DFT results

kappa-alumina, (001) face, top layer Al, then O and, on the other side, top layer Al, then 3 O by r2SCAN -> mean specific surface energy 2.33 J m-2, half the trace of the mean surface stress tensor (tensile positive) -4.2 N/m [observed: Al2O3 (phase not stated): mean surface energy 0.905 J/m² (polycrystal)]
Fe2NiPdN (P4/mmm), (110) surface, ending in 2 Fe over NiPdN and, on the other side, ending in NiPdN over 2 Fe by r2SCAN -> mean specific surface energy 2.09 J m-2, half the trace of the mean surface stress tensor (tensile positive) 0.5 N/m
Sr4MgFe3O12 (Im-3m), (211) surface, ending in half a plane of O over O and, on the other side, ending in half a plane of O over Sr2MgFeO2 by r2SCAN -> mean specific surface energy 1.15 J m-2, half the trace of the mean surface stress tensor (tensile positive) -0.4 N/m
Ca₃MgTe₄ (Cmmm), (241) face, top layer Ca₂Te₂ (out of Ca₃MgTe₄), then Ca₃MgTe₄ and, on the other side, top layer CaMgTe₂ (out of Ca₃MgTe₄), then Ca₃MgTe₄ by r2SCAN+rVV10 -> mean specific surface energy 0.62 J m-2, half the trace of the mean surface stress tensor (tensile positive) 0.5 N/m
Th7Ir3 (P63mc), (0001) surface, ending in 3 Ir over 3 Th and, on the other side, ending in 4 Th over 3 Th by r2SCAN -> mean specific surface energy 1.23 J m-2, half the trace of the mean surface stress tensor (tensile positive) -0.1 N/m
CeMg₂Ni₉ (R3̄m), (0001) face, top layer Ni, then Mg and, on the other side, top layer Mg, then 3 Ni by r2SCAN -> mean specific surface energy 1.92 J m-2, half the trace of the mean surface stress tensor (tensile positive) 1.2 N/m
Y₃MgAgAu₂Ga₂ (Amm2), (102) face, top layer MgAg, then Y and, on the other side, top layer 2 Au, then 2 Y by r2SCAN -> mean specific surface energy 1.13 J m-2, half the trace of the mean surface stress tensor (tensile positive) 1.1 N/m
Ba₃GaO₅ (I4/mcm), (110) face, top layer Ba, then Ba₂O₂ and, on the other side, top layer 2 O, then Ba₂Ga₂O₄ by r2SCAN -> mean specific surface energy 0.76 J m-2, half the trace of the mean surface stress tensor (tensile positive) -0.1 N/m
Ba₃Zr₂MoO₉ (C2/m), (201̄) face, top layer Zr₂MoO₆, then Ba₃O₃ and, on the other side, top layer Ba₃O₃, then Zr₂MoO₆ by r2SCAN+U -> mean specific surface energy 1.15 J m-2, offset of occupied surface levels above the VB edge 0.23 eV, half the trace of the mean surface stress tensor (tensile positive) 1.2 N/m
Sr₂Au₃Ga₄Si (P4̄m2), (001) face, top layer Sr, then Ga and, on the other side, top layer Au, then 2 Ga by r2SCAN -> mean specific surface energy 1.10 J m-2, half the trace of the mean surface stress tensor (tensile positive) 0.3 N/m
Hf₃Cu₄Si₄ (Immm), (001) face, top layer Hf, then 2 Cu and, on the other side, top layer HfSi₂, then Hf by r2SCAN -> mean specific surface energy 1.89 J m-2, half the trace of the mean surface stress tensor (tensile positive) 2.3 N/m
ErCoGa₅ (P4/mmm), (001) face, top layer 2 Ga, then Co and, on the other side, top layer ErGa, then 2 Ga by r2SCAN -> mean specific surface energy 1.20 J m-2, half the trace of the mean surface stress tensor (tensile positive) 1.9 N/m